First-principles data

crystal & space group & case & method & remark & result \\
\hline
bare NiSi(010), in the setting Pnma, whose b is the shortest axis & - & surface Si atom (bonded to 4 Ni and Si, and to Ru of the adsorbate; 0.2 Å above the adsorbate-free surface's top heavy atom; one of 2 alike) beside intact adsorbed Ru(EtCp)2, coverage 0.44 per nm² & r2SCAN on r2SCAN+rVV10 geometries & the thin slab distorts; the surface is metastable, as it has a lower form; partly dissociated, with a bond stretched by over 18% & atoms-in-molecules (AIM) charge on Si in the ground state 0.40 e; Si Bader charge (core-hole state, incl. hole charge) -0.40 e \\
bare, distorted (100) surface of cubic TaN & - & Si atom (bonded to 4 O, and to N of the surface) of intact adsorbed Si(OEt)4, coverage 0.65 per nm² & r2SCAN on r2SCAN+rVV10 geometries & the thin slab distorts; the surface is metastable, as it has a lower form; the hole is probably overscreened in this small cell & Si Bader charge (core-hole state, incl. hole charge) 3.00 e; adsorbate Bader electron gain in the core-hole state (overstates charge transfer) 0.77 \\
(100)-oriented Si0.5Ge0.5 with a bare surface (tilted dimers, p(2×2) superstructure) & - & Si atom (in ClH2Si; bonded to 2 H and Cl, and to Ge of the surface) of reacted SiH2Cl2 (split into ClH2Si (on Ge) and Cl (on Si)), coverage 0.82 per nm² & r2SCAN on r2SCAN+rVV10 geometries & one random arrangement of the alloy; other products may be lower & atoms-in-molecules (AIM) charge on Si in the ground state 2.12 e; Si Bader charge (core-hole state, incl. hole charge) 1.26 e; adsorbate Bader electron gain in the core-hole state (overstates charge transfer) 0.74 \\
bare C54-TiSi2(001) & - & surface Si atom (bonded to 2 Si and 4 Ti, and to Si of the adsorbate; 0.1 Å above the adsorbate-free surface's top heavy atom) beside reacted SiMe3F (split into C3H9Si (on Si and Ti) and F (on Ti)), coverage 0.64 per nm² & r2SCAN on r2SCAN+rVV10 geometries & the thin slab distorts; the surface is metastable, as it has a lower form; other products may be lower & atoms-in-molecules (AIM) charge on Si in the ground state -0.47 e; Si Bader charge (core-hole state, incl. hole charge) -1.31 e \\
non-crystalline Si3N4 functionalized with NH2 at 4.3 groups/nm² and NH at 4.3 groups/nm² & - & Si atom (in a molecule with no bond to the surface; bonded to N and 3 C) of intact adsorbed SiMe3(NMe2), coverage 0.86 per nm² & r2SCAN on r2SCAN+rVV10 geometries & one small patch, and a learned potential made the glass; the surface is metastable, as it has a lower form & atoms-in-molecules (AIM) charge on Si in the ground state 2.86 e; Si Bader charge (core-hole state, incl. hole charge) 2.10 e; adsorbate Bader electron gain in the core-hole state (overstates charge transfer) 0.06 \\
bare Cu(111) & - & Si atom (bonded to 3 F, and to Cu of the surface) of intact adsorbed SiF3, coverage 1.14 per nm² & r2SCAN on r2SCAN+rVV10 geometries & - & atoms-in-molecules (AIM) charge on Si in the ground state 2.44 e; Si Bader charge (core-hole state, incl. hole charge) 2.27 e; adsorbate Bader electron gain in the core-hole state (overstates charge transfer) 0.91 \\
bare 4H-SiC(11-20) & - & surface Si atom (bonded to 3 C, and to Cl of the adsorbate; 0.1 Å below the adsorbate-free surface's top heavy atom) beside reacted SiMe3Cl (split into C2H6ClSi (on C and Si) and CH3 (on Si)), coverage 0.93 per nm² & r2SCAN on r2SCAN+rVV10 geometries & other products may be lower & atoms-in-molecules (AIM) charge on Si in the ground state 2.75 e; Si Bader charge (core-hole state, incl. hole charge) 1.94 e \\
hafnon (HfSiO4) & - & antisite silicon on the hafnium sublattice paired with interstitial hydrogen, charge -1 & r2SCAN & - & atoms-in-molecules (AIM) charge of one silicon atom 0.7 Å from the defect's center 2.98 e; atoms-in-molecules (AIM) charge of one oxygen atom 2.0 Å from the defect's center -1.61 e; 2-atom average of the O net atomic charge (Bader) at 2.1 Å from the defect center -1.60 e; atoms-in-molecules (AIM) charge of one oxygen atom 2.3 Å from the defect's center -1.47 e; 2-atom average of the O net atomic charge (Bader) at 2.4 Å from the defect center -1.48 e; atoms-in-molecules (AIM) charge of one oxygen atom 2.5 Å from the defect's center -1.48 e \\
clean Mo(110) & - & Si atom (bonded to 2 H, and to 4 Mo of the surface) of intact adsorbed SiH2, coverage 0.89 per nm² & r2SCAN on r2SCAN+rVV10 geometries & at best metastable, as a reacted form is lower & atoms-in-molecules (AIM) charge on Si in the ground state 0.69 e; Si Bader charge (core-hole state, incl. hole charge) -0.12 e; adsorbate Bader electron gain in the core-hole state (overstates charge transfer) 1.19 \\
ScAl & Pm-3m & Si migration by the vacancy mechanism, starting from Si on Sc's site and a vacancy of Sc, whose lowest pair has Si moved to Al's site & r2SCAN & - & QTAIM (Bader) net atomic charge of Si at the saddle point -2.02 e; m_Si at the TS 0 μ_B; V_rel (saddle point) -12.3 Å³; d_min(Si-Al) at the TS 2.57 Å; d_min(Si-Sc) at the TS 2.87 Å \\
α-quartz SiO2(10-10) with 7.6 vicinal silanols per nm² & - & surface Si atom (bonded to 3 O, and to O of the adsorbate; 1.4 Å below the adsorbate-free surface's top heavy atom) beside reacted atomic O (turned into HO2 (with OH from the slab, on Si)), coverage 0.76 per nm² & r2SCAN on r2SCAN+rVV10 geometries & other products may be lower & atoms-in-molecules (AIM) charge on Si in the ground state 3.22 e; Si Bader charge (core-hole state, incl. hole charge) 3.47 e \\
hydroxylated monoclinic HfO2 (001) facet with 7.6 μ-OH groups per nm² & - & Si atom (in Cl5Si2; bonded to 2 Cl and Si, and to 3 O of the surface) of the adsorbed product of the step O-H* + Si2Cl6 → O-Si(SiCl3)Cl2* + HCl (SiCl3 = trichlorosilyl), coverage 0.95 per nm² & r2SCAN on r2SCAN+rVV10 geometries & the product may have lower forms & atoms-in-molecules (AIM) charge on Si in the ground state 2.78 e; Si Bader charge (core-hole state, incl. hole charge) 2.04 e; adsorbate Bader electron gain in the core-hole state (overstates charge transfer) 0.47 \\
wurtzite AlN & - & germanium-on-aluminum substitution paired with a silicon-on-aluminum substitution, charge -2, atom: Si with 4 N at 1.65 to 1.81 Å, part of the defect & r2SCAN & - & QTAIM atomic charge of Si in the ground state 3.04 e \\
Si2N2O & Cmc21 & P on Si's site next to P on Si's site, charge -2 & r2SCAN & - & atoms-in-molecules (AIM) charge of one silicon atom 2.9 Å from the defect's center 3.10 e; atoms-in-molecules (AIM) charge of one silicon atom 3.2 Å from the defect's center 3.11 e; atoms-in-molecules (AIM) charge of one nitrogen atom 3.2 Å from the defect's center -2.24 e; atoms-in-molecules (AIM) charge of one silicon atom 3.3 Å from the defect's center 3.11 e; atoms-in-molecules (AIM) charge of one silicon atom 3.4 Å from the defect's center 3.11 e; atoms-in-molecules (AIM) charge of one oxygen atom 3.5 Å from the defect's center -1.62 e \\
hydroxylated w-ZnO(0001) with a bridging OH coverage of 5.6 nm⁻² & - & Si atom (bonded to 4 F, and to O of the surface) of intact adsorbed SiF4, coverage 0.92 per nm² & r2SCAN on r2SCAN+rVV10 geometries & the slab has an unscreened polarization field; a bond of the surface opens & atoms-in-molecules (AIM) charge on Si in the ground state 3.27 e; Si Bader charge (core-hole state, incl. hole charge) 3.52 e; adsorbate Bader electron gain in the core-hole state (overstates charge transfer) 0.32 \\
bare zinc-blende ZnS(110) & - & Si atom (bonded to N and 3 C) of intact adsorbed SiMe3(NMe2), coverage 0.82 per nm² & r2SCAN on r2SCAN+rVV10 geometries & - & atoms-in-molecules (AIM) charge on Si in the ground state 2.85 e; Si Bader charge (core-hole state, incl. hole charge) 2.04 e; adsorbate Bader electron gain in the core-hole state (overstates charge transfer) 0.11 \\